First-principles data

With r2SCAN+rVV10, we obtain for the reaction O-H* + (O)2HfCl2* → (O)3HfCl* + HCl (later ligand exchange; following O-H* + HfCl4 → O-HfCl3* + HCl and then O-H* + O-HfCl3* → (O)2HfCl2* + HCl; the grafted Hf is bonded to two O and one OH of the surface) on hydroxylated α-Al₂O₃ substrate, (0001) face, bridging OH site density 15.3 nm⁻² (cell cross-section 1.37 nm² parallel to the surface) (remark: may be largely strain) a new Hf-O bond length in the product of 2.07 Å.